Calculated properties

- Ba2YCr3O7 (Pmmm): r²SCAN+U average electron effective mass 1.50 m₀
- YSiF7 (P21/c, no. 14): r2SCAN meta-GGA average electron effective mass 27.00 m₀
- TlCaBiI6 (P312, no. 149): r²SCAN+rVV10 average electron effective mass 0.71 m₀
- niobium oxide dibromide (NbOBr2) (C2, no. 5): r²SCAN+rVV10 average electron effective mass 1.00 m₀